{"compound": "Li6Be3Si2Ge", "space_group": "Imm2", "method": "WC", "remark": "doubtful: it includes the strain energy of another functional's geometry", "mixing enthalpy with respect to F-43m Li2BeSi and F-43m Li2BeGe [meV/atom]": 0.022}